First-principles data

At the HISS level, the ilmenite magnesium titanate(10-11) surface (d_slab = 8.3 Å) shows an ionization energy of 7.9 eV. According to rev-vdW-DF2, an ultrathin sheet of Hf2ZrS3Se3 in P31m, No. 157 (3-layer) (remark: doubtful) has an ionization energy of 5.9 eV. At the r2SCAN level, the (100) surface of Hf2Ni2GaBi in I-42d (8.5 Å film) shows an ionization energy of 4.0 eV. At the HISS+SOC level, the In3BAs2Sb2(010) surface in Cm, No. 8 (d_slab = 8.4 Å) shows an ionization energy of 5.2 eV. At the HSE06 level, the (001) surface of Na2Li2HfO4 in C2/m (18.4 Å film) shows an ionization energy of 5.1 eV. According to optB88-vdW, the ZnInNO(010) surface in Pmc21, No. 26 (d_slab = 17.4 Å) has an ionization energy of 5.7 eV. According to vdW-DF-C09, the Cs2NiBr5(100) surface in I4mm, No. 107 (d_slab = 11.3 Å) has an ionization energy of 5.6 eV. According to r2SCAN, the NaAgN2O4(100) surface in Fdd2, No. 43 (d_slab = 9.6 Å) has an ionization energy of 5.8 eV. At the r2SCAN level, the Ba2ThCu2S5(010) surface in C2/m, No. 12 (d_slab = 8.1 Å) shows an ionization energy of 4.0 eV. At the r2SCAN level, the β-CsBiS2(001) surface (d_slab = 7.2 Å) shows an ionization energy of 4.6 eV. According to r2SCAN, the InGa2AlP4(11-20) surface in P3m1, No. 156 (d_slab = 7.8 Å) has an ionization energy of 5.8 eV. At the HSE06+D3 level, a sheet of BaSeS in Cmcm (1 layer) shows an ionization energy of 5.4 eV. According to MS0, a (110) film of Ba2AuSb (about 12 Å thick (on the ordered crystal's own axes), with Bi for the outermost Sb) has an ionization energy of 3.0 eV. At the TASK level, the Mg3MoN4(001) surface in C2/m, No. 12 (d_slab = 12.1 Å) shows an ionization energy of 4.0 eV. At the HSE06 level, the Li2RaSnSe4(100) surface in I-42m, No. 121 (d_slab = 3.6 Å) shows an ionization energy of 6.2 eV. At the rev-vdW-DF2 level, the (100) surface of La2STe2 in Cmc21 (9.0 Å film) shows an ionization energy of 4.6 eV. According to HSE06, the Ta2NbO6(100) surface in P42/mnm, No. 136 (d_slab = 9.9 Å) has an ionization energy of 5.4 eV. At the HSE06 level, the ZnSnSbBi(11-20) surface in R3m, No. 160 (d_slab = 9.1 Å) (remark: doubtful: this k-mesh is coarse for a metal) shows an ionization energy of 4.5 eV. According to MS1, the tetragonal scheelite lutetium niobate(001) surface (d_slab = 8.1 Å) has an ionization energy of 7.5 eV. At the LDA level, the In4AlP4As(100) surface in I-4m2, No. 119 (d_slab = 8.3 Å) shows an ionization energy of 5.3 eV. According to HSEsol, the Cd2OSe(110) surface in Cmc21, No. 36 (d_slab = 3.6 Å) (remark: doubtful: this k-mesh is coarse for a metal) has an ionization energy of 6.5 eV. According to r2SCAN, the PtGeS(010) surface in Pca21, No. 29 (d_slab = 11.8 Å) has an ionization energy of 5.5 eV. According to r2SCAN, the (001) surface of CoTeO3 in Pnma (10.5 Å film) (remark: not the ground state) has an ionization energy of 5.0 eV. At the HISS level, the AgBS2(100) surface in P21, No. 4 (d_slab = 13.0 Å) shows an ionization energy of 6.8 eV.